[HSE06] monoclinic HfO2 (P21/c), Sn on Hf's site next to Sn on Hf's site, charge +1, spin 1/2, about C1 symmetry, nucleus: Hf with 7 O at 2.03 to 2.21 Å, 2.18 Å from the atom with the most spin (remark: the isotropic part lacks core polarization): ¹⁷⁷Hf HFC principal value Aii (lowest in magnitude) = -15.2 MHz, principal component of A(¹⁷⁷Hf) with the second-largest magnitude = -16.2 MHz, ¹⁷⁷Hf A-tensor eigenvalue of largest magnitude = -17.7 MHz
[HSE06] cubic Y2O3 (Ia-3), Ca on Y's site next to Hf on Y's site, charge +1, spin 1/2, on the Y site with 6 O at a mean 2.28 Å and the Y site with 6 O at a mean 2.28 Å, about C1 symmetry, nucleus: Hf with 6 O at 2.06 to 2.21 Å, part of the defect, 5.6 Å from the atom with the most spin (remark: the isotropic part lacks core polarization): ¹⁷⁷Hf HFC principal value Aii (lowest in magnitude) = -0.06 MHz, principal component of A(¹⁷⁷Hf) with the second-largest magnitude = -0.10 MHz, ¹⁷⁷Hf A-tensor eigenvalue of largest magnitude = -0.10 MHz
[HSE06] theta-Al2O3 (C2/m), Ga-Hf pair (Ga(Al)–Hf(Al)), charge 0, spin 1/2, on the Al site with 4 O at a mean 1.77 Å and the Al site with 6 O at a mean 1.93 Å, about C1 symmetry, nucleus: Hf with 6 O at 2.02 to 2.25 Å, part of the defect and with the most spin (remark: hardly checked against measurements for such a metal; this charge is never the stable one; the orbital term is left out, and may be large; the isotropic part lacks core polarization): ¹⁷⁷Hf HFC principal value Aii (lowest in magnitude) = 197 MHz, principal component of A(¹⁷⁷Hf) with the second-largest magnitude = 213 MHz, ¹⁷⁷Hf A-tensor eigenvalue of largest magnitude = 233 MHz